Simulation summary

Calculations on the reaction O-Si(nPr)Cl2* + H → O-SiCl2* + C3H8 (ligand's removal by a hydrogen atom; following O-H* + Si(nPr)Cl3 → O-Si(nPr)Cl2* + HCl; the grafted Si is bonded to one O of the surface) on α-cristobalite SiO2(101) with 4.9 single silanols per nm² (1.63 nm² cell) with ωB97M-V//r2SCAN+rVV10 with a CCSD(T) cluster correction (remark: not checked against measurements) yield an adsorption energy before reaction (negative if bound) of 0.09 eV, a reaction energy (from the separated reactants to the separated products) of -0.29 eV, a reaction energy (from the separated reactants to the adsorbed products, before desorption) of -0.53 eV and a desorption energy of the gaseous product of 0.24 eV. Calculations on the reaction NH3(g) → NH2* + H* (dissociative adsorption) at two neighbouring top atoms (bare Si and bare Si) on otherwise H-terminated Si(111) (1.15 nm² cell) with rev-vdW-DF2//r2SCAN+rVV10 (remark: not checked against measurements) yield an adsorption energy before reaction (negative if bound) of -1.52 eV and a reaction energy (from the separated reactants to the product) of -2.52 eV.